crystal	space group	functional	screened Coulomb interaction parameter μ
Hf2CS MAX phase	-	a calculation of the electrons' pair interaction (RPA screening on LDA's bands)	0.10
monoclinic Sc4ZrO	C2/c, no. 15	a calculation of the electrons' pair interaction (RPA screening on LDA's bands)	0.42
orthorhombic Zr2TiN3	Immm, no. 71	a calculation of the electrons' pair interaction (RPA screening on LDA's bands)	0.27
PrSi	Pnma	a calculation of the electrons' pair interaction (RPA screening on LDA's bands)	0.33